(2×1) Si(001) at zero adsorbate coverage, reaction NH3(g) → NH2* + H* (dissociative adsorption) at facing atoms of two dimer rows (bare Si and bare Si), lateral cell size 2.36 nm²
functional: transition-state theory on HSE06-D3(BJ)//r2SCAN+rVV10
remark: r2SCAN+rVV10 missed its lab check on barriers; its electronic state is in doubt; the path was followed in a higher electronic state
log10 reaction rate (s⁻¹ per free site, from the gas, 1 Torr, 600 °C): 3.8
log10 reaction rate (s⁻¹ per free site, from the gas, 1 Torr, 800 °C): 3.6
log10 reaction rate (s⁻¹ per free site, from the gas, 1 Torr, 1000 °C): 3.4
log10 of the rate constant (s⁻¹) for reaction from the adsorbed state at 400 °C: 3.2
log10 of the rate constant (s⁻¹) for reaction from the adsorbed state at 600 °C: 5.3
log10 of the rate constant (s⁻¹) for reaction from the adsorbed state at 800 °C: 6.7

hydrogen-passivated (2×1) reconstruction of the germanium (001) surface, outside the reaction site, reaction Si4H10(g) → Si2H5* + Si2H5* (dissociative adsorption) at the two atoms of one dimer (bare Ge and bare Ge), lateral cell area of 2.56 nm²
functional: transition-state theory on HSE06-D3(BJ)//r2SCAN+rVV10 with a ωB97M-V cluster correction
remark: r2SCAN+rVV10 missed its lab check on barriers
base-10 logarithm of the per-site rate (s⁻¹, per free site) of barrier crossing from the gas at 1 Torr and 300 °C: 3.7
base-10 logarithm of the per-site rate (s⁻¹, per free site) of barrier crossing from the gas at 1 Torr and 400 °C: 3.1
base-10 logarithm of the per-site rate (s⁻¹, per free site) of barrier crossing from the gas at 1 Torr and 500 °C: 2.7
log10 of the rate constant in s⁻¹ from the adsorbed state at 300 °C: 9.2
log10 of the rate constant in s⁻¹ from the adsorbed state at 400 °C: 9.6
log10 of the rate constant in s⁻¹ from the adsorbed state at 500 °C: 9.9

SiO2(101) (α-cristobalite, 4.9 single silanols/nm²), reaction O-Si(OEt)3* + H → O-Si(OEt)2(OCHMe)* + H2 (hydrogen abstraction by a radical; following O-H* + Si(OEt)4 → O-Si(OEt)3* + EtOH; the grafted Si is bonded to one O of the surface), lateral cell size 1.63 nm²
functional: transition-state theory on HSE06-D3(BJ)//r2SCAN+rVV10
remark: not checked against measurements
log10 reaction rate (s⁻¹ per free site, from the gas, 1 Torr, 100 °C): 4.0
log10 reaction rate (s⁻¹ per free site, from the gas, 1 Torr, 200 °C): 4.3
log10 reaction rate (s⁻¹ per free site, from the gas, 1 Torr, 300 °C): 4.6
log10 reaction rate (s⁻¹ per free site, from the gas, 1 Torr, 400 °C): 4.8

pseudomorphic Si0.75Ge0.25(001)-2×1 on the Si lattice (−1.0% strain), with co-adsorbed H on sites surrounding the reaction site, reaction Si2H6(g) → SiH3* + SiH3* (dissociative adsorption) at the two atoms of one dimer (bare Si and bare Si), lateral cell area of 2.36 nm²
functional: transition-state theory on ωB97M-V//r2SCAN+rVV10
remark: r2SCAN+rVV10 missed its lab check on barriers; one random arrangement of the alloy
base-10 logarithm of the per-site rate (s⁻¹, per free site) of barrier crossing from the gas at 1 Torr and 400 °C: 0.4
base-10 logarithm of the per-site rate (s⁻¹, per free site) of barrier crossing from the gas at 1 Torr and 600 °C: 0.8
base-10 logarithm of the per-site rate (s⁻¹, per free site) of barrier crossing from the gas at 1 Torr and 800 °C: 1.1
base-10 logarithm of the per-site rate (s⁻¹, per free site) of barrier crossing from the gas at 1 Torr and 1000 °C: 1.4
log10 of the rate constant in s⁻¹ from the adsorbed state at 400 °C: 7.4
log10 of the rate constant in s⁻¹ from the adsorbed state at 600 °C: 8.6

InF3(01-12), ligand transfer F* + BCl3 → Cl* + BFCl2, which hands Cl to a top In atom (originally bonded to 6 F; already with 1 Cl in place of as many F), 1.17 nm² cell
functional: transition-state theory on HSE06-D3(BJ)//r2SCAN+rVV10
remark: r2SCAN+rVV10 missed its lab check on barriers
log10 of the rate per empty site in s⁻¹ for gas-phase reactant at 1 Torr crossing the barrier at 350 °C: 1.1
log10 of the rate constant (s⁻¹) from the adsorbed state at 150 °C: -0.5
log10 of the rate constant (s⁻¹) from the adsorbed state at 250 °C: 2.0
log10 of the rate constant (s⁻¹) from the adsorbed state at 350 °C: 3.7

amorphous Si3N4 surface bearing 4.3 fluorine atoms and 4.3 NH groups per square nanometer, etch step (*N)SiF3 + HCl(g) → *NH + SiClF3(g) (HCl breaking the last Si-N back bond; once the site has reacted with 2 HF), scission of the 1.68 Å bond at the Si with starting bonds Si-F 1.57, 1.57, 1.58 Å and Si-N 1.68 Å, in-plane cell area 1.16 nm²
functional: transition-state theory on RPBE//r2SCAN+rVV10
remark: r2SCAN+rVV10 missed its lab check on barriers; its edge-sharing tetrahedra may be unusually reactive; one patch of a glass that a learned potential made; one site of one small amorphous model; the reference surface relaxed to a lower form; the surface is metastable, as it has a lower form
log10 reaction rate (s⁻¹ per free site, from gas, 1 Torr, 25 °C): -21.2
log10 reaction rate (s⁻¹ per free site, from gas, 1 Torr, 250 °C): -11.4
log10 reaction rate (s⁻¹ per free site, from gas, 1 Torr, 600 °C): -6.1

Si0.5Ge0.5(100)-(2×1) with one H per dimer atom, etch step (*Ge)2Ge(OH)2 + H2O(g) → (*Ge)Ge(OH)3 + *GeH (H2O breaking the Ge-Ge back bond; once the site has reacted with 1 H2O), A = 1.22 nm² per surface cell
functional: transition-state theory on ωB97M-V//r2SCAN+rVV10
remark: r2SCAN+rVV10 missed its lab check on barriers; one random arrangement of the alloy
log10 of the rate per empty site in s⁻¹ for gas-phase reactant at 1 Torr crossing the barrier at 25 °C: -17.2
log10 of the rate per empty site in s⁻¹ for gas-phase reactant at 1 Torr crossing the barrier at 250 °C: -8.7
log10 of the rate per empty site in s⁻¹ for gas-phase reactant at 1 Torr crossing the barrier at 600 °C: -4.1
log10 of the rate constant (s⁻¹) from the adsorbed state at 25 °C: -13.3
log10 of the rate constant (s⁻¹) from the adsorbed state at 250 °C: -2.1
log10 of the rate constant (s⁻¹) from the adsorbed state at 600 °C: 4.0

F-covered 4H-SiC(0001) with one adatom bound to each topmost Si, etch step (*C)3SiF + HF(g) → (*C)2SiF2 + *CH (HF breaking the Si-C back bond), 0.98 nm² slab model
functional: transition-state theory on HSE06-D3(BJ)//r2SCAN+rVV10 with a ωB97M-V cluster correction
remark: r2SCAN+rVV10 missed its lab check on barriers; on the hexagonally stacked one of this polytype's two terraces
log10 reaction rate (s⁻¹ per free site, from gas, 1 Torr, 25 °C): -42.1
log10 reaction rate (s⁻¹ per free site, from gas, 1 Torr, 250 °C): -23.1
log10 reaction rate (s⁻¹ per free site, from gas, 1 Torr, 600 °C): -12.9

hydroxylated α-Al2O3(0001), with 15.3 bridging OH per nm², reaction O-AlMe2* + O3 → O-AlMe(CH2-OOOH)* (oxidant's insertion; following O-H* + AlMe3 → O-AlMe2* + CH4; the grafted Al is bonded to one O and one OH of the surface), 1.37 nm² cell
functional: transition-state theory on HSE06-D3(BJ)//r2SCAN+rVV10
remark: not checked against measurements; a higher saddle may lie on the way; one determinant describes ozone poorly
base-10 logarithm of the per-site rate (s⁻¹, per free site) of barrier crossing from the gas at 1 Torr and 100 °C: 0.8
base-10 logarithm of the per-site rate (s⁻¹, per free site) of barrier crossing from the gas at 1 Torr and 200 °C: 1.1
base-10 logarithm of the per-site rate (s⁻¹, per free site) of barrier crossing from the gas at 1 Torr and 300 °C: 1.3
base-10 logarithm of the per-site rate (s⁻¹, per free site) of barrier crossing from the gas at 1 Torr and 400 °C: 1.6

hydrogen-passivated (2×1) reconstruction of the silicon (001) surface, outside the reaction site, reaction SiHCl3(g) → SiHCl2* + Cl* (dissociative adsorption; SiHCl2 goes to the Sn atom and Cl to the Si atom) at the two atoms of one dimer (bare Si and bare Sn), lateral cell area of 2.36 nm²
functional: transition-state theory on RPBE//r2SCAN+rVV10
remark: r2SCAN+rVV10 missed its lab check on barriers
base-10 logarithm of the per-site rate (s⁻¹, per free site) of barrier crossing from the gas at 1 Torr and 400 °C: -4.9
base-10 logarithm of the per-site rate (s⁻¹, per free site) of barrier crossing from the gas at 1 Torr and 600 °C: -3.4
base-10 logarithm of the per-site rate (s⁻¹, per free site) of barrier crossing from the gas at 1 Torr and 800 °C: -2.5
base-10 logarithm of the per-site rate (s⁻¹, per free site) of barrier crossing from the gas at 1 Torr and 1000 °C: -1.9

clean Si(001)-2×1, reaction PH3(g) → PH2* + H* (dissociative adsorption; PH2 goes to the Si atom and H to the P atom) at the two atoms of one dimer (bare Si and bare P), 2.36 nm² cell
functional: transition-state theory on r2SCAN+rVV10
remark: this method missed its lab check on barriers; a lower path may exist
base-10 logarithm of the per-site rate (s⁻¹, per free site) of barrier crossing from the gas at 1 Torr and 400 °C: 3.0
base-10 logarithm of the per-site rate (s⁻¹, per free site) of barrier crossing from the gas at 1 Torr and 600 °C: 2.9
base-10 logarithm of the per-site rate (s⁻¹, per free site) of barrier crossing from the gas at 1 Torr and 800 °C: 2.9
base-10 logarithm of the per-site rate (s⁻¹, per free site) of barrier crossing from the gas at 1 Torr and 1000 °C: 2.9

HfF4(100) surface, ligand transfer F* + SiCl2(CH3)2 → Cl* + SiFCl(CH3)2, which hands Cl to a top Hf atom (originally bonded to 6 F), A = 1.52 nm² per surface cell
functional: transition-state theory on rev-vdW-DF2//r2SCAN+rVV10
remark: r2SCAN+rVV10 missed its lab check on barriers
log10 of the rate per empty site in s⁻¹ for gas-phase reactant at 1 Torr crossing the barrier at 150 °C: -3.9
log10 of the rate per empty site in s⁻¹ for gas-phase reactant at 1 Torr crossing the barrier at 250 °C: -3.2
log10 of the rate per empty site in s⁻¹ for gas-phase reactant at 1 Torr crossing the barrier at 350 °C: -2.7
log10 of the rate constant (s⁻¹) from the adsorbed state at 150 °C: 0.6
log10 of the rate constant (s⁻¹) from the adsorbed state at 250 °C: 2.8
log10 of the rate constant (s⁻¹) from the adsorbed state at 350 °C: 4.3

otherwise hydrogen-terminated silicon (001)-(2×1) with one arsenic atom just below the adsorption site, reaction Ge2H6(g) → GeH3* + GeH3* (dissociative adsorption) at the two atoms of one dimer (bare Si and bare Si), lateral cell area of 2.36 nm²
functional: transition-state theory on r2SCAN+rVV10
remark: this method missed its lab check on barriers
base-10 logarithm of the per-site rate (s⁻¹, per free site) of barrier crossing from the gas at 1 Torr and 400 °C: -0.6
base-10 logarithm of the per-site rate (s⁻¹, per free site) of barrier crossing from the gas at 1 Torr and 600 °C: 0.1
base-10 logarithm of the per-site rate (s⁻¹, per free site) of barrier crossing from the gas at 1 Torr and 800 °C: 0.5
base-10 logarithm of the per-site rate (s⁻¹, per free site) of barrier crossing from the gas at 1 Torr and 1000 °C: 0.9
log10 of the rate constant in s⁻¹ from the adsorbed state at 400 °C: 7.4
log10 of the rate constant in s⁻¹ from the adsorbed state at 600 °C: 8.6

monoclinic HfO2(001) after amination, with 3.8 bridging NH2 and 3.8 bridging OH per nm², etch step *Hf + *OH + HF(g) → *Hf-F + H2O(g) (HF turning OH into H2O), A = 1.06 nm² per surface cell
functional: transition-state theory on rev-vdW-DF2//r2SCAN+rVV10
remark: not checked against measurements; the products lie above the transition state; the surface is metastable, as it has a lower form
log10 of the rate per empty site in s⁻¹ for gas-phase reactant at 1 Torr crossing the barrier at 600 °C: 3.9